Computed values

formula & symmetry & functional & remark & result \\
\hline
Cu$_{3}$Ga$_{4}$Se$_{8}$ & P$\bar{4}$ & DFT-r2SCAN & - & ρ × λ (worst axis) 48.3 ×10⁻¹⁶ Ω m² \\
ScZn3 & Fm-3m & DFT-r2SCAN & - & optical reflectivity R at 450 nm 47 %; optical reflectivity R at 550 nm 47 %; optical reflectivity R at 633 nm 54 %; optical reflectivity R at 650 nm 54 % \\
Fr$_{2}$PtH$_{6}$ & Fm$\bar{3}$m & DFT-r2SCAN & - & Pt 5d orbital occupancy per atom 8.8; band center ε_5d − E$_{VBM}$ of occupied Pt states -1.73 eV; H 1s orbital occupancy per atom 1.3; band center ε_1s − E$_{VBM}$ of occupied H states -1.39 eV \\
HfCo$_{4}$Ge$_{2}$ & P4$_{2}$/mnm & DFT-r2SCAN & - & atomic volume 13.3 Å³/atom \\
Ti$_{2}$AlSn & P4/mmm & DFT-r2SCAN & - & formation energy per atom -0.37 eV atom⁻¹ \\
RuPtZnAl & F$\bar{4}$3m & DFT-r2SCAN & - & unscreened Drude plasma frequency ħω_p 6.12 eV; lowest plasmon energy ħω_pl 8.63 eV; absorptance averaged over the solar spectrum in the opaque limit 43 %; daylight transmittance of a 10 nm film 31 %; average interband ε₂ between 800 and 2500 nm 14 \\
Sr$_{2}$La$_{3}$CuFe$_{4}$O$_{15}$ & R$\bar{3}$m & DFT-HSE06 & - & calculated E$_{g}$ (one spin channel) 2.80 eV \\
K$_{2}$N$_{3}$ & Fdd2 & r²SCAN+rVV10 & - & σ$_{abs}$/V for a small spherical nanoparticle in water at λ = 400–700 nm 13 μm²/μm³; σ$_{abs}$/V for a small spherical nanoparticle in water at λ = 700–1350 nm 30 μm²/μm³ \\
Cu$_{5}$Au$_{6}$Zn & P2/m & DFT-r2SCAN & - & interband ε$_{2}$ at 0.5 eV 19; interband ε$_{2}$ at 0.75 eV 12; interband ε$_{2}$ at 1 eV 6.1; interband ε$_{2}$ at 1.25 eV 2.9; interband ε$_{2}$ at 1.5 eV 2.0; interband ε$_{2}$ at 2 eV 4.9 \\
RbTl$_{4}$F$_{5}$ & I4/m & DFT-HSE06 & - & calculated band gap 3.77 eV \\
Pt$_{6}$AgSb & Fm$\bar{3}$m & DFT-r2SCAN & - & Pt 5d orbital occupancy per atom 9.0; barycentre of the filled part of the Pt 5d band referenced to the Fermi energy -3.21 eV; Ag 4d orbital occupancy per atom 9.8; barycentre of the filled part of the Ag 4d band referenced to the Fermi energy -4.17 eV; Sb 5s orbital occupancy per atom 1.7; barycentre of the filled part of the Sb 5s band referenced to the Fermi energy -10.26 eV \\
V$_{3}$C$_{2}$P & P6$_{3}$/mmc & DFT-r2SCAN & - & NN V–C separation 2.03 Å; NN V–P separation 2.42 Å \\
Y2Pt4ZnSn3 & P-4m2 & DFT-r2SCAN & - & ρ × λ (worst axis) 34.0 ×10⁻¹⁶ Ω m² \\
NiAs-type TiAs & - & DFT-r2SCAN & - & ρ × λ (worst axis) 18.0 ×10⁻¹⁶ Ω m² \\
Ac$_{5}$Pu$_{2}$S$_{12}$ & C2/m & r²SCAN+rVV10 & - & valence band edge splitting ΔE$_{v}$ between spin channels 0.18 eV; fully spin-polarised energy range at the bottom of the conduction band 0.35 eV \\
YSc4Pt5 & P4/mmm & DFT-r2SCAN & metallic, and in good metals electrons carry most of the heat & K/μ 2.98; longitudinal sound velocity v$_{L}$ 4.31 km s⁻¹; S-wave velocity V$_{S}$ 2.07 km s⁻¹; mean sound velocity v$_{m}$ 2.33 km s⁻¹; T$_{D}$ 263 K; lower limit of lattice thermal conductivity 0.68 W m⁻¹ K⁻¹ \\
CaPt$_{3}$P & I4mm & DFT-r2SCAN & - & Ca 3d PDOS at E$_{F}$ (states/eV/Ca atom) 0.41; Pt 5d PDOS at E$_{F}$ (states/eV/Pt atom) 0.48; P 3p PDOS at E$_{F}$ (states/eV/P atom) 0.57 \\
Cu$_{2}$(HF)$_{2}$(HF$_{2}$)F$_{2}$ & C2/c & r²SCAN shifted to the HSE06 gap & - & refractive index along the b axis at 589 nm 0.95; RI at 589 nm (vibration direction 8° from a) 1.27; n(589 nm) nearly ⊥ ab 1.45 \\
Mn$_{5}$Co$_{6}$Ga & Cmmm & DFT-r2SCAN & - & bare plasma frequency ω$_{pl}$ 2.84 eV; Fermi-surface rms average of v$_{F}$ 2.47 ×10⁵ m/s; ρ$_{0λ}$ product 17.0 ×10⁻¹⁶ Ω m²; lowest Drude plasma frequency 2.70 eV; largest intraband plasma frequency 3.07 eV; product of resistivity and electron mean free path along the most favourable axis 14.7 ×10⁻¹⁶ Ω m² \\
Ca$_{2}$LaRh$_{2}$ & Immm & DFT-r2SCAN & metallic, and in good metals electrons carry most of the heat & K/μ 2.69; longitudinal sound velocity v$_{L}$ 3.72 km s⁻¹; S-wave velocity V$_{S}$ 1.86 km s⁻¹; mean sound velocity v$_{m}$ 2.08 km s⁻¹; T$_{D}$ 213 K; lower limit of lattice thermal conductivity 0.49 W m⁻¹ K⁻¹ \\
huntite-type GdCr$_{3}$(BO$_{3}$)$_{4}$ & - & r²SCAN+U & - & EFG tensor eigenvalue V$_{zz}$ for Gd -8.60 ×10²¹ V/m²; quadrupole asymmetry parameter for gadolinium 0.00; abs(C$_{Q}$) for Gd 264 MHz; highest Gd NQR frequency 132 MHz; EFG tensor eigenvalue V$_{zz}$ for Cr -0.90 ×10²¹ V/m²; quadrupole asymmetry parameter for chromium 0.71 \\
RbMgCd$_{3}$Sb$_{3}$ & Pmm2 & r²SCAN+rVV10 & - & density-of-states mass of conduction electrons 0.41 mₑ; N$_{c}$ at 300 K 6.5e+18 per cm³; gap to the next-higher conduction band 0.82 eV; hole effective mass 0.76 mₑ; m*$_{DOS}$,h 1.9 mₑ; VB effective density of states at 300 K 6.5e+19 per cm³ \\
AgInF$_{4}$ & Cmmm & DFT-r2SCAN & - & theoretical density 5.14 g/cm^3 \\
Ni$_{3}$Ir$_{2}$Zn$_{2}$ & C2/m & DFT-r2SCAN & - & magnetic moment 0.33 μB per atom \\